Crystal	Space group	System	Method	Remark	Result
MnFe3PtPd	-	thin film exposing the (110) face, ~8 Å thick, indexed on the ordered crystal's axes, outermost Mn replaced by Ti	DFT-PBEsol	doubtful	mean nearest-neighbour distance 2.484 Å; thickness d from the bottommost to the topmost atom 6.776 Å; separation between a replacement atom and the closest atom in the rest of the thin film 2.532 Å
Sc2ZnN(001)	Cmcm, no. 63	13.3 Å thick layer	DFT (r2SCAN)	-	mean nearest-neighbour distance 2.299 Å; z_max − z_min of the slab's atomic positions 11.16 Å; shortest interatomic distance d_min 2.160 Å
Co3Ni2(11-20)	R-3m, no. 166	4.9 Å thick layer	DFT-PBEsol	-	mean nearest-neighbour distance 2.361 Å; z_max − z_min of the slab's atomic positions 3.491 Å; shortest interatomic distance d_min 2.354 Å
AgSnCrSe3	Cmcm	(010) surface, 14.4 Å film	DFT-PBEsol	-	mean nearest-neighbour distance 2.532 Å; z_max − z_min of the slab's atomic positions 12.43 Å; shortest interatomic distance d_min 2.418 Å
SrIr2In2(100)	I4/mmm, no. 139	9.0 Å thick layer	DFT (r2SCAN)	-	mean nearest-neighbour distance 2.682 Å; z_max − z_min of the slab's atomic positions 6.988 Å; shortest interatomic distance d_min 2.397 Å
ScTlGeCl6(11-20)	P312, no. 149	10.0 Å thick layer	hybrid DFT (HSE06)	-	mean nearest-neighbour distance 2.504 Å; z_max − z_min of the slab's atomic positions 9.766 Å; shortest interatomic distance d_min 2.310 Å
Ru2CoNi3(11-20)	P3m1, no. 156	3.9 Å thick layer	DFT-PBEsol	-	mean nearest-neighbour distance 2.331 Å; z_max − z_min of the slab's atomic positions 2.487 Å; shortest interatomic distance d_min 2.209 Å
TaWSi4	P4/mmm	(101) surface, 12.0 Å film	DFT (r2SCAN)	-	mean nearest-neighbour distance 2.581 Å; z_max − z_min of the slab's atomic positions 10.73 Å; shortest interatomic distance d_min 2.513 Å